Computed values

Co1 Ni3 [P4/nmm] by hybrid DFT (HSE06) (remark: doubtful: the cell isn't fully relaxed) -> average volume per atom 11.2 Å^3/atom
As2 Ga2 In1 P1 [P3m1], -1.5% biaxial strain in the (0001) plane by hybrid DFT (HSE06) -> calculated smallest direct gap 1.059 eV, E_strain 5.123 meV/atom, half-trace of the in-plane stress tensor (compression negative) -2.225 GPa